DFT (r2SCAN) run on FeBi2F8 (C2/m) finished: largest spin moment on one atom = 3.531 μB
DFT (PBEsol) run on MoAs2 (110) (C2/m), 9.1 Å thick film finished: work function = 4.75 eV
DFT (r2SCAN) run on Y6GaAs2Se3 (C2/m), neutral As-on-Se antisite (site 1 of 2), 36-atom cell, from the pure elements finished: defect formation energy = 0.63 eV
DFT (PBEsol) run on Rb2NaRhCl6 (P-3m1) (remark: doubtful) finished: mean electron mass = 1.37 m_e
hybrid DFT (HSE06) run on Hf2RuRh (Fm-3m), neutral H interstitial, 32-atom cell finished: density of states within about 0.4 eV of the Fermi level = 0.567 states/eV per atom
HISS run on Mg4ZnSn3 (110) (P4/mmm), 9.1 Å thick film (remark: doubtful) finished: density of states within about 0.2 eV of the Fermi level = 0.218 states/eV per atom
DFT-LDA run on CuSbSnS4 (Imma), point defect P_{Sb}, 1-in-4 replacement (remark: doubtful: it includes the strain energy of another functional's geometry) finished: substitution energy = 0.30 eV
hybrid DFT (HSE06) run on ScPdAg (I4mm), point defect Pt_{Pd}, 1-in-9 replacement finished: density of states within about 0.4 eV of the Fermi level = 0.444 states/eV per atom
DFT-LDA run on IrNi2Ge2Si (P4mm) finished: volume = 13.3 Å³/atom
DFT (r2SCAN) run on ZrAu2Ga (110) (Fm-3m), 4.6 Å thick film finished: density of states within about 0.2 eV of the Fermi level = 0.748 states/eV per atom
DFT (PBEsol) run on Sc3Ag3InSe8 (R-3m), neutral point defect In_{Sc}, vs. pure elements, 30 atoms/cell finished: defect formation energy = 2.92 eV
DFT (r2SCAN) run on Ti2Se3 (P21/m), neutral point defect Ti_{i}, in the selenium-rich limit, using a cell of 30 atoms finished: defect formation energy = 2.61 eV
DFT (r2SCAN) run on Y5InAl4 (P4/mmm), neutral point defect Va_{Al} (site 1 of 2), vs. pure elements, 40 atoms/cell finished: defect formation energy = 1.03 eV
hybrid DFT (HSE06) run on NiZrGeAs (P4/nmm) finished: density of states within about 0.2 eV of the Fermi level = 0.422 states/eV per atom
DFT (r2SCAN) run on MgSc5Cu4Ni2 (Cm) finished: energy of formation = -0.31 eV/atom
HISS run on Zr5TiN6 (P-3m1), neutral point defect O_{i}, 36-atom host supercell finished: density of states within about 0.4 eV of the Fermi level = 0.257 states/eV per atom